InPt9Y2 (space group P4/mmm, No. 123); DFT (r2SCAN); Re(ε) at 633 nm: 12; optical dielectric constant (imaginary part, 633 nm): 30
Ti2CuN (space group Cmcm); DFT (r2SCAN); Re(ε) at 633 nm: -0.30; optical dielectric constant (imaginary part, 633 nm): 19
SnPtSb (space group P21/c, No. 14); DFT (r2SCAN); Re(ε) at 633 nm: 12; optical dielectric constant (imaginary part, 633 nm): 20
AlGaPt (space group F-43m, No. 216); DFT (r2SCAN); Re(ε) at 633 nm: -16; optical dielectric constant (imaginary part, 633 nm): 4.7
NbZr2Ge (space group P4/mmm, No. 123); DFT (r2SCAN); Re(ε) at 633 nm: 4.1; optical dielectric constant (imaginary part, 633 nm): 24
PtMg2Ac (space group Cmcm, No. 63); DFT (r2SCAN); Re(ε) at 633 nm: -2.9; optical dielectric constant (imaginary part, 633 nm): 19
Zn3Tb (space group Pnma, No. 62); DFT (r2SCAN); Re(ε) at 633 nm: -0.93; optical dielectric constant (imaginary part, 633 nm): 20
GaIr4Nb3 (space group P4/mmm, No. 123); DFT (r2SCAN); Re(ε) at 633 nm: 14; optical dielectric constant (imaginary part, 633 nm): 24
Ti3Ge (space group Pmmn, No. 59); DFT (r2SCAN); Re(ε) at 633 nm: 0.86; optical dielectric constant (imaginary part, 633 nm): 23
ZnAuAg (space group P63/mmc, No. 194); DFT (r2SCAN); Re(ε) at 633 nm: -22; optical dielectric constant (imaginary part, 633 nm): 9.1
GaZn14Ag (space group Amm2, No. 38); DFT (r2SCAN); Re(ε) at 633 nm: -32; optical dielectric constant (imaginary part, 633 nm): 50
Ru5TaY2B2 (space group P4/mbm, No. 127); DFT (r2SCAN); Re(ε) at 633 nm: 12; optical dielectric constant (imaginary part, 633 nm): 16